DFT results

Compound & Space group & System & Theory & Remark & a_iso(⁶⁷Zn) [MHz] & Axial component (A∥ − A_iso)/2 of the ⁶⁷Zn hyperfine tensor [MHz] \\
\hline
monoclinic InGaZnO4 (indium gallium zinc oxide) & P2/m, #10 & gallium–oxygen divacancy (V_Ga–V_O), Ga and Zn ordered in rows, charge 0, spin 1/2, on the O site with 2 Ga and 2 Zn at a mean 1.99 Å, about C1 symmetry, nucleus: Zn with 4 O at 1.96 to 1.99 Å, 1.99 Å from the atom with the most spin & DD-PBE0 on HSE06 geometries & the isotropic part lacks core polarization & -16.3 & -1.28 \\
wurtzite ZnO & P63mc & Cu on Zn's site next to N on O's site, charge +2, spin 1, about Cs symmetry, nucleus: Zn with 3 O at 1.95 Å and 1 N at 2.13 Å, 2.13 Å from the atom with the most spin & PBEsol on HSE06 geometries & the isotropic part lacks core polarization & 18.3 & 1.74 \\